DFT results

According to rVV10, Hf5S6Se4 (space group C2/m) has a hole mass (harmonic mean over directions) of 0.408 m_e.

At the GGA-PBEsol level, monoclinic AlIn₂F₆ (space group C2/m) shows a volume of 13.9 Å³/atom.

At the HSE level, a nickel-for-scandium substitution in wolframite-type scandium tantalate (1 in 8) shows a computed widest gap near the Fermi level of 2.235 eV, a computed gap between filled and empty levels of 2.099 eV, a net spin moment of the cell of 3 μB and a largest spin moment on one atom of 2.212 μB.

According to rev-vdW-DF2, an antimony-for-tungsten substitution in orthorhombic ReMoW₂S₈ (space group Imm2) (1 in 4) (remark: doubtful: the average over energy may be far from the value at the Fermi level itself, and can even change the other way) has a density of states within about 0.4 eV of the Fermi level of 0.371 states/eV per atom.

At the HISS level, monoclinic Pb₂SeO₄F₂ (space group C2/c) shows a computed widest gap near the Fermi level of 5.676 eV and a computed gap between filled and empty levels of 5.676 eV.

At the MS1 level, a tetragonal Zn₅SrBa₄(101) slab (space group P4/mmm) (11.6 Å film) (remark: doubtful) shows a density of states within about 0.2 eV of the Fermi level of 0.848 states/eV per atom.

At the GGA-PBEsol level, tetragonal NiCaSi₃ (space group I4mm) (remark: without LO-TO splitting) shows a highest zone-center phonon frequency of 390 cm-1.

According to r²SCAN, orthorhombic TaAgS₃ (space group Cmcm) has a formation energy of -0.80 eV/atom.

According to HSE, Tl2ReCl6 (space group Fm-3m) (remark: not the ground state) has a net magnetic moment of 0.33 μB/atom.

At the HSE level, a monoclinic SrPSe₃(110) slab (space group P2₁/c) (9.2 Å film) (remark: doubtful: it includes the strain energy of another functional's geometry) shows a surface energy of 0.52 J/m2.

According to PBEsol+SOC, Br substituting for O (site 3 of 5) in K2MgH4Cr2O10 (space group P-1) (1 in 20) has a net spin moment of the cell of 1.002 μB, a largest spin moment on one atom of 0.814 μB and a largest orbital moment on one atom, in size of 0.025 μB.

At the PET-OMat-S+D3(BJ) (machine-learned potential) level, BaScAgSe3 (space group P21/m) shows a shear modulus (Hill average) of 23.49 GPa, a Young's modulus (Hill average) of 60.69 GPa, a highest zone-centre vibration of the computed cell of 248.2 cm⁻¹, a Poisson's ratio (Hill average) of 0.292, a longitudinal speed of sound in a polycrystal of 3.710 km/s and a transverse speed of sound in a polycrystal of 2.011 km/s.

At the optPBE-vdW level, a tellurium-for-sulfur substitution (site 2 of 8) in triclinic Ga₂Zn₃CdAg₂S₈ (space group P1) (1 in 16) (remark: doubtful: it includes the strain energy of another functional's geometry) shows a substitution energy of 1.10 eV.

At the r2SCAN+rVV10 level, a sheet of monoclinic SnVHfS₆ (space group Cm) (2 layers) shows an ionization energy of 6.43 eV.

According to PET-OMAD-S (machine-learned potential), the neutral platinum vacancy in trigonal AlPt₂Y₃Mg₃ (space group P31m) (54-atom cell, from the pure elements) has a formation energy of 2.96 eV.

According to r²SCAN, a neutral Ta vacancy in M'-LuTaO4 (space group P2/c) (24-atom cell) has a net spin moment of the cell of 5 μB and a largest spin moment on one atom of 0.964 μB.

According to r2SCAN+D3(BJ), a cadmium-for-gallium substitution (14-fold site) in tetragonal Ga₂CuRh₄Y (space group P4/mmm) (1 in 8) has a substitution energy of 1.18 eV.

According to r²SCAN, a tellurium-for-bromine substitution (next to 3 Mn) in a sheet of Mn₂PbBr₆ (1 in 18) has a work function of 5.81 eV.

According to EAM (force field), a tetragonal PdTa₂(001) slab (space group P4/nmm) (9.3 Å film) has a surface energy of 2.40 J/m2.

According to mTASK, MgScMoO4 (space group Imma) has a density of states within about 0.4 eV of the Fermi level of 0.346 states/eV per atom.

At the HSE level, trigonal Sn₂Pb₄S₃Te₃ (space group P3m1) shows a computed widest gap near the Fermi level of 0.490 eV and a computed gap between filled and empty levels of 0.490 eV.

According to HSE06+D3(BJ), monoclinic TiHfTe₄ (space group P2/m) has a density of states within about 0.4 eV of the Fermi level of 0.261 states/eV per atom.

According to HSE, a tetragonal ZnAuSrSi₂(100) slab (space group I4̄m2) (8.5 Å film) has a work function of 3.60 eV.

At the SevenNet-0 (machine-learned potential) level, La6RhCo (space group R-3) shows a shear modulus (Hill average) of 5.45 GPa, a Young's modulus (Hill average) of 15.52 GPa, an elastic constant C11 of 40.06 GPa, an elastic constant C12 of 30.83 GPa, an elastic constant C13 of 28.65 GPa and an elastic constant C33 of 50.79 GPa.